Relaxed structures from a DFT study of the recoil ejection of SiH from the surface of Si0.5Ge0.5(100)-(2×1), with one H on each dimer atom

They can include metastable forms, forms that only their symmetry keeps from distorting, and reference structures, such as a clean host or a free molecule. Many lattices were held, and may come from another functional. Learned potentials proposed many of the starting structures, and made any amorphous part.

A slab (28 Ge, 24 H and 28 Si atoms), relaxed in PBEsol with the first 32 atoms held:
80
Lattice="11.0667 0 0 0 11.0667 0 0 0 24.6" pbc="T T F"
H 3.598 0.842 2.015
H 9.121 0.841 2.006
H 4.704 1.916 2.021
H 10.257 1.954 2.036
H 0.807 3.582 2.037
H 6.372 3.599 2.017
H 1.93 4.685 2.029
H 7.483 4.721 2.046
H 9.133 6.326 2.044
H 3.584 6.371 2
H 4.724 7.489 2.036
H 10.237 7.505 2.044
H 0.831 9.102 2.049
H 6.342 9.119 2.042
H 1.928 10.234 2.017
H 7.467 10.225 2.018
Ge 2.767 0 2.959
Ge 8.3 0 2.959
Si 0 2.767 2.959
Ge 5.533 2.767 2.959
Ge 2.767 5.533 2.959
Si 8.3 5.533 2.959
Si 0 8.3 2.959
Si 5.533 8.3 2.959
Si 1.383 1.383 4.343
Ge 6.917 1.383 4.343
Si 4.15 4.15 4.343
Ge 9.683 4.15 4.343
Si 1.383 6.917 4.343
Si 6.917 6.917 4.343
Ge 4.15 9.683 4.343
Ge 9.683 9.683 4.343
Si 2.717 2.813 5.668
Si 0.06 5.51 5.702
Ge 5.534 5.534 5.721
Ge 2.752 8.277 5.745
Si 8.254 8.3 5.683
Si 5.551 11.044 5.717
Ge 11.065 0.05 5.766
Ge 8.336 2.738 5.794
Ge 4.111 1.384 6.982
Ge 9.663 6.895 6.983
Si 1.364 4.122 7.132
Si 6.938 4.168 7.064
Si 1.4 9.708 7.062
Si 9.72 1.402 7.239
Ge 4.165 6.921 7.228
Ge 6.906 9.662 7.172
Ge 5.536 2.776 8.365
Si 8.275 5.545 8.363
Ge 11.052 8.328 8.364
Si 2.768 11.055 8.366
Si 0.041 2.762 8.579
Ge 2.725 5.486 8.613
Ge 8.345 11.057 8.639
Si 5.538 8.306 8.651
Si 1.453 1.287 9.819
Ge 9.637 4.235 9.849
Si 6.985 6.841 9.843
Si 4.086 9.774 9.836
Ge 6.829 1.433 9.937
Ge 1.288 6.984 9.93
Si 9.784 9.612 9.918
Ge 4.225 4.08 9.952
Si 4.988 0.452 11.111
Ge 3.256 2.173 11.147
Si 6.07 5.082 11.113
Si 10.522 6.051 11.137
Ge 8.799 7.781 11.122
Ge 2.266 8.882 11.125
Si 0.511 10.595 11.07
Ge 7.775 3.327 11.164
H 5.345 0.04 12.513
H 5.72 5.492 12.518
H 10.866 5.651 12.546
H 0.164 11.005 12.475
H 2.826 2.524 12.602
H 8.19 2.98 12.626
H 8.369 8.157 12.571
H 2.667 8.533 12.59

A slab (28 Ge, 24 H and 28 Si atoms), relaxed in RPBE with the first 32 atoms held:
80
Lattice="11.0667 0 0 0 11.0667 0 0 0 24.6" pbc="T T F"
H 3.598 0.842 2.015
H 9.121 0.841 2.006
H 4.704 1.916 2.021
H 10.257 1.954 2.036
H 0.807 3.582 2.037
H 6.372 3.599 2.017
H 1.93 4.685 2.029
H 7.483 4.721 2.046
H 9.133 6.326 2.044
H 3.584 6.371 2
H 4.724 7.489 2.036
H 10.237 7.505 2.044
H 0.831 9.102 2.049
H 6.342 9.119 2.042
H 1.928 10.234 2.017
H 7.467 10.225 2.018
Ge 2.767 0 2.959
Ge 8.3 0 2.959
Si 0 2.767 2.959
Ge 5.533 2.767 2.959
Ge 2.767 5.533 2.959
Si 8.3 5.533 2.959
Si 0 8.3 2.959
Si 5.533 8.3 2.959
Si 1.383 1.383 4.343
Ge 6.917 1.383 4.343
Si 4.15 4.15 4.343
Ge 9.683 4.15 4.343
Si 1.383 6.917 4.343
Si 6.917 6.917 4.343
Ge 4.15 9.683 4.343
Ge 9.683 9.683 4.343
Si 2.721 2.809 5.706
Si 0.062 5.516 5.741
Si 8.252 8.29 5.725
Ge 0.008 0.048 5.822
Ge 5.544 5.524 5.772
Ge 2.742 8.28 5.797
Si 5.549 11.046 5.76
Ge 8.335 2.741 5.858
Ge 4.113 1.385 7.074
Ge 9.661 6.891 7.075
Si 1.362 4.118 7.196
Si 6.941 4.17 7.178
Si 1.403 9.709 7.172
Si 9.727 1.402 7.334
Ge 4.166 6.92 7.321
Ge 6.904 9.659 7.253
Ge 5.535 2.777 8.522
Si 8.277 5.545 8.508
Ge 11.05 8.327 8.515
Si 2.774 11.055 8.503
Si 0.055 2.763 8.692
Ge 2.717 5.473 8.738
Si 5.541 8.306 8.784
Ge 8.353 11.053 8.774
Si 1.46 1.288 9.977
Ge 9.648 4.232 10.026
Si 6.989 6.842 10.013
Si 4.092 9.778 9.999
Ge 6.831 1.424 10.133
Ge 1.29 6.974 10.121
Si 9.785 9.613 10.106
Ge 4.219 4.085 10.152
Si 4.996 0.423 11.333
Si 6.065 5.11 11.33
Ge 2.285 8.883 11.345
Si 0.502 10.62 11.268
Ge 3.24 2.169 11.386
Ge 7.788 3.323 11.403
Si 10.53 6.038 11.368
Ge 8.784 7.794 11.357
H 0.125 0.018 12.648
H 5.693 5.582 12.708
H 5.375 11.019 12.71
H 2.75 2.527 12.833
H 10.899 5.595 12.757
H 8.303 8.203 12.793
H 2.727 8.53 12.809
H 8.236 2.962 12.863
